Computed values

BaPbGe2O6 [Fm-3m] by DFT-HSE06 -> calculated smallest direct gap 1.371 eV, directionally averaged hole effective mass (harmonic mean) 0.902 m0